Computed values

HSE06@PBE predicts that alpha-SeBr has a computed band-gap energy of 1.56 eV. SevenNet-0 (machine-learned potential) predicts that TaNbCo4 [P-6m2] has a volume per atom of 12.8 Å^3/atom. DFT (PBE) predicts that monoclinic Sn2Pb3Si3 (tin lead silicide) [Pm] (at 1.5 GPa) has a DOS within ~0.2 eV of EF of 0.395 states/eV per atom. DFT (PBEsol) gives Co2GeSi [P21] (+2% uniaxial strain along [100]) a unit cell dimension a of 4.564 Å, a b-axis lattice constant of 4.450 Å, a c-axis lattice parameter of 4.460 Å, a crystal density of 8.015 g cm⁻³, an avg. NN distance rNN of 2.319 Å and a shortest Co–neighbor distance in the first coordination shell of 2.298 Å. HSEsol gives rhombohedral ordered Sc0.75Ga0.25N [R-3m] (on the lattice of Sc3InN4) a computed band-gap energy of 1.58 eV. B3PW91 gives Ge3Si [P3m1] (-0.75% biaxial strain in the (0001) plane) a computed band-gap energy of 1.20 eV. GW (G0W0 from PBEsol) gives hexagonal AlB3N4 [P-6m2] (at 4 GPa) a computed smallest direct gap of 3.843 eV. revTPSS gives tetragonal PbSnSTe [P4/mmm] a c44 of 13.17 GPa, a νH of 0.267, an isotropic aggregate VP of 3.500 km/s, a speed of sound (shear waves, polycrystal) of 1.975 km/s and a θD from the mean sound velocity of 211.4 K.